{"compound": "amorphous indium-gallium oxide (1:1 In:Ga)", "system": "O atom (of those within 4 Å) whose 1s level changes most at an O vacancy holding one H (charge -1; with two electrons trapped on metals)", "method": "r²SCAN", "remark": "such values missed their lab check; a learned potential made the glass; some sites may ionize in a larger cell; some sites aren't minima in HSE06; some sites include a lasting rearrangement of the glass; most sites are probably less stable than at charge +1", "mean magnitude of the ¹⁷O quadrupolar coupling constant C_Q over 33 sites [MHz]": 3.84, "33-site minimum of the magnitude of C_Q = eQV_zz/h for O-17 [MHz]": 1.53, "max abs(C_Q) of ¹⁷O over 33 sites [MHz]": 5.84, "variability (1 SD) in the magnitude of the ¹⁷O QCC (C_Q) across 33 sites [MHz]": 1.25, "mean magnitude of the ¹⁷O quadrupolar coupling constant C_Q over the 10 sites coordinated by 2 In and 1 Ga [MHz]": 4.40, "size of the quadrupole coupling C_Q of ¹⁷O, mean over the 4 sites where it's bonded to 3 In [MHz]": 4.03}
{"compound": "amorphous InGaZnO4 of low density (4.75 g/cm³)", "system": "O atom (of those within 4 Å) whose 1s level changes most at an O vacancy holding one H (charge -1; with two electrons trapped on metals)", "method": "LAK on r2SCAN geometries", "remark": "such values missed their lab check; a learned potential made the glass; most sites may ionize in a larger cell; some sites aren't minima in HSE06; some sites include a lasting rearrangement of the glass; most sites are probably less stable than at charge +1", "average absolute quadrupolar coupling constant C_Q of O-17, 3 sites bonded to 2 In, 1 Ga and 1 Zn [MHz]": 2.42}